We ran RPBE on r2SCAN geometries on Ga on W's site in amorphous Ru46W28N26 (mean over sites) (remark: not checked against measurements; a learned potential made the glass; some hops end in hardly any well; only 2 sites gave a value; sites were chosen for an easy hop of the host's atom) and found that its energy barrier for hopping into an adjacent W vacancy is 0.48 eV.
We ran RPBE on r2SCAN geometries on W-site Bi in amorphous Ta$_{40}$W$_{35}$Si$_{25}$ (mean over sites) (remark: not checked against measurements; a learned potential made the glass; only 1 site gave a value; sites were chosen for an easy hop of the host's atom) and found that its energy barrier for hopping into an adjacent W vacancy is 0.16 eV.